harmonic transition-state theory on RPBE//rev-vdW-DF2 predicts that the conversion of surface-bound CH<sub>3</sub>OH to surface-bound CH<sub>3</sub>O and one H adatom on Rh(211) with acac preadsorbed at an areal density of 1.7 nm⁻² (1.78 nm² cell, acac: acetylacetonate) (remark: the barrier may be too high, as the path starts above the reactants' lowest state) has a log10(k<sub>f</sub>/s⁻¹) at 200 °C of 3.8, a log10(k<sub>f</sub>/s⁻¹) at 300 °C of 5.5, a log10(k<sub>f</sub>/s⁻¹) at 400 °C of 6.7 and a log10 of the site-normalized backward rate constant in s⁻¹ at unit coverages, 300 °C of 3.0.
harmonic transition-state theory on rev-vdW-DF2 predicts that Ru(acac)2(CO)<sub>2</sub>* → Ru(CH<sub>3</sub>C(O)CHC(CH<sub>2</sub>)O)(acac)(CO)<sub>2</sub>* + H* on Ru(10-15) with 5.9 CO nm⁻² preadsorbed (1.69 nm² cell, acac: acetylacetonate) (remark: this method missed its lab check on clean surfaces' barriers; may be too fast, as any rise to the separated fragments isn't counted) has a log10(k<sub>f</sub>/s⁻¹) at 200 °C of 5.8, a log10(k<sub>f</sub>/s⁻¹) at 300 °C of 6.9 and a log10(k<sub>f</sub>/s⁻¹) at 400 °C of 7.7.
harmonic transition-state theory on r²SCAN+rVV10//rev-vdW-DF2 predicts that the surface reaction CH<sub>3</sub>CH<sub>2</sub>OH_ads → CH<sub>2</sub>CH<sub>2</sub>OH_ads + H_ads on Mo(110) with 8.9 × 10¹⁴ cm⁻² of preadsorbed Cl (supercell area of 1.12 nm²) (remark: the same calculation in rev-vdW-DF2 missed its lab check on clean surfaces' barriers; the layer rearranges into a higher form than its reference, and a lower one may exist) has a log10(k<sub>f</sub>/s⁻¹) at 200 °C of -5.6, a log10(k<sub>f</sub>/s⁻¹) at 300 °C of -2.7, a log10(k<sub>f</sub>/s⁻¹) at 400 °C of -0.7, a log10 of the site-normalized backward rate constant in s⁻¹ at unit coverages, 300 °C of 7.8 and a common logarithm of the reaction probability per surface collision from the gas phase at 300 °C, layer blocking not included of -15.6.
harmonic transition-state theory on optB88-vdW//rev-vdW-DF2 predicts that the reaction Al(dmap)I* → Al(dmap)* + I* on Al/Cu-terminated θ-CuAl2(101) (dmap: 1-dimethylamino-2-propoxide) (remark: the same calculation in rev-vdW-DF2 missed its lab check on barriers) has a log10(k<sub>f</sub>/s⁻¹) at 200 °C of 9.4, a log10(k<sub>f</sub>/s⁻¹) at 300 °C of 10.0, a log10(k<sub>f</sub>/s⁻¹) at 400 °C of 10.4 and a log10 of the site-normalized backward rate constant in s⁻¹ at unit coverages, 300 °C of 10.5.
harmonic transition-state theory on rev-vdW-DF2 predicts that the reaction CH2CNCH* → CH2CN* + CH* on Co/Si-terminated CoSi2(110) (remark: this method missed its lab check on barriers) has a log10(k<sub>f</sub>/s⁻¹) at 200 °C of 1.3, a log10(k<sub>f</sub>/s⁻¹) at 300 °C of 3.4, a log10(k<sub>f</sub>/s⁻¹) at 400 °C of 4.9 and a log10 of the site-normalized backward rate constant in s⁻¹ at unit coverages, 300 °C of 3.2.
harmonic transition-state theory on rev-vdW-DF2 gives the elementary step CH<sub>3</sub>CCHCCH<sub>2</sub>* → CH<sub>2</sub>CCHCCH<sub>2</sub>* + H* on the Al-terminated (100) surface of RuAl at a preadsorbed Al coverage of 7.4 nm⁻² (supercell area of 1.07 nm²) (remark: this method missed its lab check on clean surfaces' barriers) a log10(k<sub>f</sub>/s⁻¹) at 200 °C of 0.6, a log10(k<sub>f</sub>/s⁻¹) at 300 °C of 2.6, a log10(k<sub>f</sub>/s⁻¹) at 400 °C of 4.1 and a log10 of the site-normalized backward rate constant in s⁻¹ at unit coverages, 300 °C of 2.7.
harmonic transition-state theory on r²SCAN+rVV10//rev-vdW-DF2 predicts that the decomposition of adsorbed cyclo[C(CH<sub>2</sub>CO)CHCHCHCH] to adsorbed cyclo[C(CH<sub>2</sub>)CHCHCHCH] and adsorbed CO on Ir(100) (remark: the same calculation in rev-vdW-DF2 missed its lab check on barriers) has a log10(k<sub>f</sub>/s⁻¹) at 200 °C of 5.6, a log10(k<sub>f</sub>/s⁻¹) at 300 °C of 7.1, a log10(k<sub>f</sub>/s⁻¹) at 400 °C of 8.2 and a log10 of the site-normalized backward rate constant in s⁻¹ at unit coverages, 300 °C of -4.1.
harmonic transition-state theory on optB88-vdW//rev-vdW-DF2 gives the reaction Pt(CH3)2(cod)* → Pt(CH2)(CH3)(cod)* + H* on Pt(111) (cod: 1,5-cyclooctadiene) (remark: the same calculation in rev-vdW-DF2 missed its lab check on barriers; it probably has a faster way to split) a log10(k<sub>f</sub>/s⁻¹) at 200 °C of 4.5, a log10(k<sub>f</sub>/s⁻¹) at 300 °C of 6.0, a log10(k<sub>f</sub>/s⁻¹) at 400 °C of 7.1 and a log10 of the reactive sticking coefficient at 300 °C of 0.0.
harmonic transition-state theory on RPBE//rev-vdW-DF2 gives the reaction Mo(N(CH3)2)4* → Mo(N(CH3)2)3* + N(CH3)2* on Si-terminated tetragonal MoSi2(112) precovered with 19.4 Mo per nm² (supercell area of 1.65 nm²) (remark: may be too fast, as any rise to the separated fragments isn't counted) a log10(k<sub>f</sub>/s⁻¹) at 200 °C of 9.9, a log10(k<sub>f</sub>/s⁻¹) at 300 °C of 10.4, a log10(k<sub>f</sub>/s⁻¹) at 400 °C of 10.7 and a log10 of the reactive sticking coefficient at 300 °C of 0.0.
harmonic transition-state theory on optB88-vdW//rev-vdW-DF2 gives the reaction Ti(CH3NCH2)(N(CH3)2)* → Ti(N(CH3)2)* + CH3NCH2* on Si/Ti-terminated Ti5Si3(0001) (remark: the same calculation in rev-vdW-DF2 missed its lab check on barriers; the program warned about an electronic state) a log10(k<sub>f</sub>/s⁻¹) at 200 °C of 4.8, a log10(k<sub>f</sub>/s⁻¹) at 300 °C of 6.3, a log10(k<sub>f</sub>/s⁻¹) at 400 °C of 7.3 and a log10 of the site-normalized backward rate constant in s⁻¹ at unit coverages, 300 °C of 10.7.
harmonic transition-state theory on RPBE//rev-vdW-DF2 gives the reaction Ni(acac)2* + H* → Ni(acac)* + Hacac* on Al/Ni-terminated NiAl(110) precovered with 11.0 H per nm² (1.64 nm² cell, Hacac: acetylacetone (enol), acac: acetylacetonate) (remark: a lower path, on which other bonds change too, may exist; only an estimate, as no saddle converged; may be too fast, as any rise to the separated fragments isn't counted) a log10 of the forward rate constant in site⁻¹ s⁻¹ at 200 °C and unit coverages of 3.8, a log10 of the forward rate constant in site⁻¹ s⁻¹ at 300 °C and unit coverages of 5.6 and a log10 of the forward rate constant in site⁻¹ s⁻¹ at 400 °C and unit coverages of 6.9.
harmonic transition-state theory on optB88-vdW//rev-vdW-DF2 gives the reaction CH3C(CH2)CH3* → CH3C(CH)CH3* + H* on Al-terminated D023-ZrAl3(110) (remark: the same calculation in rev-vdW-DF2 missed its lab check on barriers) a log10(k<sub>f</sub>/s⁻¹) at 200 °C of -0.1, a log10(k<sub>f</sub>/s⁻¹) at 300 °C of 2.2, a log10(k<sub>f</sub>/s⁻¹) at 400 °C of 3.9, a log10 of the site-normalized backward rate constant in s⁻¹ at unit coverages, 300 °C of 1.2 and a log10 of the reactive sticking coefficient at 300 °C of -7.2.
harmonic transition-state theory on optB88-vdW//rev-vdW-DF2 gives Al(CH<sub>2</sub>CHCH<sub>2</sub>)Cl* dissociation to AlCl* + CH<sub>2</sub>CHCH<sub>2</sub>* on Ni<sub>2</sub>Al<sub>3</sub>(10-11)-Al (remark: the same calculation in rev-vdW-DF2 missed its lab check on barriers) a log10(k<sub>f</sub>/s⁻¹) at 200 °C of 5.9, a log10(k<sub>f</sub>/s⁻¹) at 300 °C of 7.4, a log10(k<sub>f</sub>/s⁻¹) at 400 °C of 8.4 and a log10 of the site-normalized backward rate constant in s⁻¹ at unit coverages, 300 °C of 3.5.